Computed values

At the optB88-vdW level, Co₃NiAl₂ in Cm, no. 8 shows a magnetic moment of 0.44 Bohr magnetons per atom.

At the WC level, Co₂Pt in Cmcm, no. 63 (+−+− spin arrangement) shows a theoretical E_g of 0.00 eV.

At the GGA-PBEsol level, CsNaCd2P2 in P4mm shows a formation energy from the elements of -0.30 eV/atom.

According to HSE, V7Cu in I4/mmm has a volume per atom of 12.9 A^3/atom.

At the MN15-L level, Se₂S in P2₁, no. 4 (P = 8 GPa) (remark: doubtful) shows a hole eff. mass (directional harmonic avg.) of 0.359 m₀.

According to HSE, UBC in Cmcm, no. 63 has a volume per atom of 11.4 A^3/atom.

At the r²SCAN level, HfMo₅ in Cmmm, no. 65 shows a DOS within ~0.2 eV of E_F of 0.446 states/eV per atom, a G_Hill of 104.6 GPa, an E_Hill of 273.2 GPa, a Poisson's ratio (Voigt–Reuss–Hill average) of 0.306, a longitudinal sound velocity v_l (polycrystalline) of 5.790 km s⁻¹ and a transverse acoustic velocity v_T in polycrystalline form of 3.063 km s⁻¹.

According to r²SCAN, Hf₃Ni₃Ge₂Si in P6̄2m, no. 189 (under biaxial strain of +1.2% in the (101̄0) plane) has a DOS within ~0.2 eV of E_F of 0.459 states/eV per atom, a strain energy E_s of 3.430 meV per atom and an average of the two in-plane principal stresses (tension taken as positive) of 3.093 GPa.

At the PBEsol+SOC level, Fe₅GaSn₂ in I4/mmm, no. 139 shows a DOS within ~0.2 eV of E_F of 1.236 states/eV per atom, a largest atomic spin magnetic moment of 2.537 μ_B and a largest orbital moment magnitude on any atom of 0.060 μ_B.

At the PBEsol+SOC level, Pt₆GaGe in I4̄2m, no. 121 (under biaxial strain of +1.6% in the (001) plane) shows a DOS within ~0.2 eV of E_F of 0.548 states/eV per atom.

According to PET-OMat-S (machine-learned potential), Fe₄Pt₃Mn in C2/m, no. 12 has a volume per atom of 13.0 A^3/atom.

At the PET-OMat-S (machine-learned potential) level, PbZnSn2SeS3 in Cm (remark: doubtful: it relaxed to a cell whose proportions differ from the given one's by over 8%) shows a bulk modulus B of 12 GPa.